Computed values

Compound; Symmetry; Case; Functional; Volume per atom [Å³/atom]
LaYPdCu; Amm2; -; optB88-vdW; 24
Hf4Al2CB; P-3m1; -; MS-PBEl; 17
chalcopyrite BeGeN2; -; biaxially strained by +1.6% in the (001) plane; PET-OMat-S (machine-learned potential); 10
SiAsS; P-1; uniaxial [100] strain of +1.2%; HSE06+D3; 24